Calculated properties

## underdense amorphous InGaZnO₄ of density 4.75 g/cm³, Zn atom (bonded to 4 O; 2.43 Å from the defect) at interstitial H (charge -1; as a hydroxyl; nearest metals Zn at 2.4 Å, Zn at 2.4 Å, Zn at 2.5 Å, Zn at 2.5 Å and Ga at 2.6 Å)
r2SCAN results
remark: not checked against measurements; a learned potential made the glass; it may ionize in a larger cell; metals trap two of the electrons, and in HSE06 such forms are almost never as stable as charge +1; without the cell's charged background, about 0.2 eV higher per unit of positive charge; with the core hole its sign may differ
initial-state Zn 1s binding-energy shift (relative to its element's mean in the defect-free film): 0.06 eV
initial-state Zn 1s binding-energy shift (relative to the same atom without the defect): 0.14 eV